Computed values

According to r2SCAN meta-GGA, the point defect Ta_{i} in alpha-NbO2 (I41/a, #88) (remark: this charge state isn't settled) has a d_min(Ta–O), q = +3 of 2.11 Å and a d_min(Ta–O), q = +1 of 2.11 Å. According to r²SCAN+rVV10, a C atom (bonded to O and Ni, and to Si of the surface) of intact adsorbed Ni(CO)4 on pristine NiSi(010) in the Pnma setting with b as the smallest lattice parameter (adsorbed at an areal density of 0.89/nm²) (remark: the thin slab distorts; the surface is metastable, as it has a lower form; partly dissociated, with a bond stretched by over 18%; at best metastable, as a reacted form is lower) has a bond length d(C-O) of 1.17 Å, a bond length d(C-Ni) of 1.87 Å, a d(C–Si_surf) of 1.98 Å and a height above the topmost non-hydrogen atom of the adsorbate-free surface of 1.8 Å. At the rev-vdW-DF2//r²SCAN+rVV10 level, the removal of one surface atom as Ga(g) on O/GaAs(110) with 2.2 O atoms nm⁻² adsorbed on the originally clean surface (lateral cell area of 1.35 nm²) (remark: not checked against measurements; a rebuilt layer, which a real surface needn't reach; an upper bound) shows a lowest removal energy found among the sites, with any ligands supplied by the surface of 5.80 eV. At the r2SCAN meta-GGA level, mode I cleavage on (100) in CdSe (F-43m, #216) (interlayer spacing 1.53 Å at the cut, Se termination on one face and Cd on the other) (remark: may depend on the slab's thickness) shows an energy per unit area to pull the two halves far apart without relaxation of 2.904 J m-2. At the r²SCAN molecular dynamics level, the recoil ejection of O from the surface of fluorinated bixbyite Y2O3(111) (3.1 bridging F nm⁻²) (one trajectory with 12.23 eV imparted along the outward normal to O lying 1.78 Å below the uppermost atom and held to the surface by 4 O-Y bonds, 1.94 nm² surface cell at 0 K) shows an upward displacement of the O atom at 4.48 fs of 0.54 Å, an upward displacement of the O atom at 9.16 fs of 1.08 Å, an upward displacement of the O atom at 13.35 fs of 1.52 Å, an upward displacement of the O atom at 19 fs of 2.05 Å, an upward displacement of the O atom at 25.59 fs of 2.58 Å and an upward displacement of the O atom at 31.81 fs of 3.01 Å. According to ωB97M-V//ωB97X-D3(BJ), the gas-phase dissociation Co(OAc)3 → Co(OAc)2 + OAc (remark: not checked against measurements) has a bond dissociation energy at 0 K of 2.22 eV. At the DFT-LDA level, orthorhombic Pca2₁ Hf0.5Zr0.5O2 ((101) film with εxx = εyy = +2% in the film plane, one Hf16Zr16O64 SQS supercell, homogeneous reversal via space group Pbcm, O atoms traversing the cation planes) (remark: the same calculation in r2SCAN+rVV10 missed its lab check; real films switch at far lower fields) shows an intrinsic coercive field from the maximum slope of the switching path, forward of 18.4 MV/cm and an intrinsic coercive field from max. dE/dP along the path, backward switching of 18.5 MV/cm. At the HSE06-D3(BJ) on r²SCAN+rVV10 geometries level, an AbC BaC-stacked antiparallel heterobilayer of MgBr2 on SnSe2 (stacking order: bottom → top, anions: uppercase, in-plane lattices: strained to match) (remark: not checked against measurements) shows a potential step (top vacuum minus bottom vacuum) of 94.8 mV. At the r2SCAN meta-GGA level, Os on N's site in WN (Pm-3m) (rich limits set by the pure elements or spontaneous vacancies, ignoring other compounds) (remark: not checked against measurements) shows a solution energy of Os under W-rich conditions, relative to bulk Os of 2.42 eV and a solution energy of Os under N-rich conditions, relative to bulk Os of 3.38 eV. At the harmonic transition-state theory on r²SCAN+rVV10//rev-vdW-DF2 level, the reaction Nb(CH3)3Cl2* → Nb(CH3)2Cl2* + CH3* on Si-terminated NbSi2(10-12) whose surface already holds 3.3 N(CH3)2 per nm² (simulation cell of 1.53 nm² in the surface plane) (remark: the same calculation in rev-vdW-DF2 missed its lab check on clean surfaces' barriers; the layer rearranges into a higher form than its reference, and a lower one may exist; the search may have missed a lower arrangement of the layer; may be too fast, as any rise to the separated fragments isn't counted) shows a lg(k_fwd/s⁻¹) at 200 °C of 10.9, a lg(k_fwd/s⁻¹) at 300 °C of 11.3, a lg(k_fwd/s⁻¹) at 400 °C of 11.6 and a log10(sr) at 300 °C, with sr the reactive sticking coefficient without blocking by the layer of -2.9. At the rev-vdW-DF2 level, Ti(CH3CH(CH2)O)(CH3CH(CH3)O)3 adsorbed on Si/Ti-terminated C54-TiSi2(131) (axes a < b < c) shows a nearest surface Si distance from adsorbate Ti of 2.79 Å, a minimum Ti-Ti bond length between adsorbate and surface of 3.06 Å, a nearest surface Si distance from adsorbate C of 1.98 Å, a nearest surface Ti distance from adsorbate C of 2.58 Å, a nearest surface Ti distance from adsorbate H of 2.05 Å and a nearest surface Si distance from adsorbate O of 1.77 Å. At the TASK level, substitutional N on the O site near the interface of Al2O3 on Al0.25Ga0.75N(0001) (Al2O3/Al0.25Ga0.75N interface #2 (N-polar, (000-1)), 1.1 Å on the amorphous Al2O3 side, bonded to 3 Al) (remark: one site in one model; the same calculation in HSE06 missed its lab check) shows a trap energy ET − EV for the +1/0 transition, with respect to the Al0.25Ga0.75N valence band of 0.12 eV and a trap energy ET − EV for the 0/-1 transition, with respect to the Al0.25Ga0.75N valence band of 1.59 eV. According to RPBE + transition-state theory with a kT/h prefactor, a dangling bond of N3≡Ga• type near the SiO2 interface with both polar faces of Al0.25Ga0.75N (0.6 Å into the Al0.25Ga0.75N from interface 1, the metal face, (0001), of Al0.25Ga0.75N against SiO2, total charge 0, reaction: among the atoms of Ga-H + H2O, a step that breaks Ga-H, Ga-O and O-H and forms Al-O, Ga-O and H-H) (remark: one path at one site in one model; a more direct path may be much lower; may include a change elsewhere in the stack; not checked against measurements) has a log10 of the ZPE-corrected forward rate constant in s⁻¹ at 125 °C of 0.4, a log10 of the ZPE-corrected forward rate constant in s⁻¹ at 400 °C of 5.7, a log10 kr (s⁻¹, ZPE-corrected, T = 125 °C) of 10.2 and a log10 kr (s⁻¹, ZPE-corrected, T = 400 °C) of 11.5. At the r2SCAN meta-GGA level, Mg on C's site next to a vacancy of C in C (Fd-3m) (net spin 3 μB at charge -1 and 2 μB at charge -2) (remark: the spin is unsure; such values missed their lab check) shows a Franck–Condon shift dFC in charge state -1, from the geometry of charge state -2 of 0.08 eV, a Huang–Rhys factor on the q = -1 potential energy surface, starting from the q = -2 structure of 1.1, an accepting-mode phonon energy ħΩ for charge state -1, along the -1/-2 configuration coordinate of 74 meV, a Franck–Condon shift dFC in charge state -2, from the geometry of charge state -1 of 0.10 eV, a Huang–Rhys factor on the q = -2 potential energy surface, starting from the q = -1 structure of 1.3 and an accepting-mode phonon energy ħΩ for charge state -2, along the -1/-2 configuration coordinate of 74 meV. At the r²SCAN+rVV10 level, the reaction O-AlMeCl* + H → O-AlCl* + CH4 (ligand's removal by a hydrogen atom; following O-H* + AlMe2Cl → O-AlMeCl* + CH4; the grafted Al is bonded to one O and one OH of the surface) on α-cristobalite SiO2(101) with 4.9 single silanols per nm² (1.63 nm² cell) shows a TS bond length of the new H-C bond of 1.50 Å, a TS bond length of the scissile Al-C bond of 2.18 Å and a lower bound on the imaginary frequency of the transition state of 1190 cm-1. At the GGA-PBEsol level, the band of the bend of OH bonded to two Hf (mixed with the antisymmetric Hf-O stretch of OH bonded to two Hf; symmetric Hf-O stretch of OH bonded to two Hf; the 4th highest in wavenumber of 5 such; one mode per cell) at the reacting site before the step O-H* + HfCl4 → O-HfCl3* + HCl on hydroxylated m-HfO2(001) with 7.6 bridging OH/nm² (lateral cell size 1.1 nm²) (remark: not checked against measurements; less sure, as it couples to atoms that were held; rough, from few k-points) shows an infrared intensity per cell, sum of the two in-plane polarizations of 3.2 km/mol. At the GGA-PBEsol level, Ni on Ta's site in theta-TaN (P-6m2) (remark: not checked against measurements) shows a defect relaxation volume of -2.5 Å^3, a formation energy sensitivity to equibiaxial tensile strain in the (001) plane, ∂E_form/∂ε of 17 meV/% and a strain derivative of the defect formation energy under uniaxial tension along [100] of 6 meV/%. According to HSE06 on r²SCAN geometries, a Ga atom (bonded to 4 O at 1.84 to 1.87 Å) in a-In–Ga–Zn–O with cation ratio In:Ga:Zn = 3:2:1 (sample 8, generated by quenching, no defect introduced) (remark: such values missed their lab check; a learned potential made the glass) has a ⁷¹Ga QCC (C_Q) of 9.2 MHz. At the rev-vdW-DF2//r²SCAN+rVV10 level, the reaction Pb (adatom) + Si (top layer) → Pb (top layer) + Si (adatom) (an adatom's exchange into the top layer) on clean Si0.75Ge0.25(001)-(2×1), coherently strained to the Si lattice constant (−1.0%) (2.36 nm² slab cell) (remark: not checked against measurements; a structure isn't fully relaxed; one random arrangement of the alloy) shows a ΔE‡ of 1.30 eV and a reverse activation barrier Ea(rev) of 0.94 eV. According to ωB97M-V/SMD//B3LYP-D4, the first transition state in the aqueous cleavage of the Si-O bond of Si(OH)2F-OH by H3PO4 with H3O⁺ (3 further explicit waters, etchant at 1 mol/L, its parts already together, associative path; at this point: Si-O forms) has a Wiberg bond index of the Si–O bond to the leaving group of 0.74, an IAO net charge q(Si) of the central atom of 1.96 e, an IAO atomic charge on the departing O atom of -0.90 e and a WBI of the forming Si–O bond of 0.22. At the RPBE on r²SCAN geometries level, V migration by the vacancy mechanism in CuAl2 (I4/mcm) (on Al's site, paired with a vacancy of Al) shows a local magnetic moment on V in the transition state of 2.15 Bohr magnetons. According to r²SCAN+rVV10, Zr/1H-MoTe2 monolayer with one upper-face Te monovacancy (one Zr atom, no substrate) (relaxed adsorption configuration, approached from below) (remark: this method missed its lab check) has an atom height above the monolayer mid-plane of -3.49 Å. According to LAK with a full core hole on r²SCAN geometries, an O atom (neighbours Ga at 1.86 Å (which has 5 O), Ga at 1.87 Å (4 O), Ga at 1.94 Å (4 O)) in amorphous gallium zinc oxide with an atomic Ga:Zn ratio of 2:1 (quenched, defect-free, sample ID 3, 1 eV broadening applied, energy calibrant: measured ZnO peak) (remark: such values missed their lab check; a learned potential made the glass) has an oxygen K-edge XAS onset (0.25 Mb cross-section threshold) of 532.83 eV, a center of gravity of the O K-edge absorption from 528 to 548 eV of 538.92 eV, an energy of the 1st of 3 peaks in the oxygen K-edge X-ray absorption spectrum of 535.0 eV, an O K-edge XAS peak position (peak 2 of 3) of 538.4 eV and an oxygen K-edge NEXAFS peak position (3rd peak out of 3) of 546.1 eV. According to r²SCAN+rVV10, Ru(0001), with a quarter layer of O in hcp hollows (2×2), after adsorbing 15.9 Cl per nm² (1.01 nm² cell) (remark: a rebuilt layer, which a real surface needn't reach; from a provisional projection) has a mean Cl-Ru ICOHP for added Cl bonded to 1 Ru of -3.89 eV and a ⟨ICOBI⟩(Cl–Ru), added Cl, CN_Ru = 1 of 0.73.